## monoclinic HfO<sub>2</sub> (space group P2<sub>1</sub>/c, no. 14), hydrogen in an interstitial position complexed with fluorine in an interstitial position (H<sub>i</sub>–F<sub>i</sub>), charge +1, spin 1/2, about C1 symmetry, nucleus: Hf with 7 O at 2.05 to 2.32 Å and 1 F at 2.22 Å, 2.21 Å from the atom with the most spin
HSE06 hybrid DFT results
remark: the isotropic part lacks core polarization
A<sub>iso</sub>(¹⁷⁷Hf): -8.69 MHz
axial hyperfine constant b of hafnium-177 with A∥ = a + 2b: 0.95 MHz

## HfSiO<sub>4</sub> (space group I4<sub>1</sub>/amd, no. 141), vacancy on the silicon sublattice (VSi), charge +1, spin 3/2, about Cs symmetry, nucleus: Hf with 8 O at 2.11 to 2.22 Å, 4.63 Å from the atom with the most spin
DD-PBE0 on HSE06 geometries results
remark: this charge is never the stable one; a lower, rearranged state exists; the state is in doubt; the ground state is unsure; the isotropic part lacks core polarization
A<sub>iso</sub>(¹⁷⁷Hf): -5.61 MHz
axial hyperfine constant b of hafnium-177 with A∥ = a + 2b: -0.28 MHz

## ZrHfO<sub>4</sub> (space group Pc, no. 7), vacancy on the oxygen sublattice complexed with a fluorine atom occupying an oxygen lattice site (VO–FO), polar orthorhombic phase, Hf and Zr in alternate (001) planes, charge 0, spin 1/2, on the O site with 2 Hf and 1 Zr at a mean 2.11 Å and the O site with 2 Hf and 2 Zr at a mean 2.19 Å, about C1 symmetry, nucleus: Hf with 5 O at 2.09 to 2.22 Å and 1 F at 2.19 Å, 3.21 Å from the atom with the most spin
HSE06 hybrid DFT results
remark: hardly checked against measurements for such a metal; the orbital term is left out, and may be large; the isotropic part lacks core polarization
A<sub>iso</sub>(¹⁷⁷Hf): -22.1 MHz
axial hyperfine constant b of hafnium-177 with A∥ = a + 2b: 5.46 MHz

## α-Al<sub>2</sub>O<sub>3</sub>, hafnium atom occupying an aluminum lattice site (HfAl), charge 0, spin 1/2, about C3 symmetry, nucleus: Hf with 6 O at 2.02 to 2.17 Å, part of the defect and with the most spin
r2SCAN on HSE06 geometries results
remark: hardly checked against measurements for such a metal; the orbital term is left out, and may be large; the isotropic part lacks core polarization
A<sub>iso</sub>(¹⁷⁷Hf): 117 MHz
axial hyperfine constant b of hafnium-177 with A∥ = a + 2b: 16.0 MHz